DFT results

1. RbK2PdF5 (P4/mbm), (100) surface, ending in K over 2 F, from the bulk band edges: HSE ionization potential 6.8 eV
2. monoclinic Pb2Ti4O9F2 (0 1 0) (C2/m), outermost layer Pb2Ti4O9F2, subsurface Pb2Ti4O9F2, from the bulk band edges: r²SCAN ionization potential 6.2 eV
3. tetragonal Cu2BeSnSe4 (1 0 2) (I-4), outermost layer Se, subsurface Cu2BeSnSe, from the bulk band edges: r²SCAN ionization potential 5.5 eV
4. monoclinic MoTe2O7 (0 1 1) (P21/c), outermost layer a half-occupied layer of O, subsurface Te, from the bulk band edges: r²SCAN ionization potential 7.9 eV